Calculated properties

trigonal InCuAu3 [P3m1]
functional: r²SCAN
volume: 19.3 Å³ per atom

LaAlTeSe [Pm], 1 + 1 superlattice
functional: GGA-PBEsol
hole mass (harmonic mean over directions): 0.190 m_e
shear modulus (Hill average): 32.63 GPa
Young's modulus (Hill average): 82.07 GPa
highest zone-centre vibration of the computed cell: 279.2 cm⁻¹
Poisson's ratio (Hill average): 0.258
longitudinal speed of sound in a polycrystal: 4.139 km/s

orthorhombic NiCoFe2 [Pmmm]
functional: GGA-PBEsol
largest spin moment on one atom: 2.581 μB

tetragonal SnHgSrBa [P4/mmm], superlattice period 2 + 2
functional: r²SCAN
density of states within about 0.4 eV of the Fermi level: 0.466 states/eV per atom